| Compound | Symmetry | Theory | Energy of mixing ΔE_mix (reference states: Sn3Ge2 and Sn3Si2, both in space group Cm) [meV/atom] |
|---|---|---|---|
| Sn12Si7Ge | Pm | DFT (r2SCAN) | 3.063 |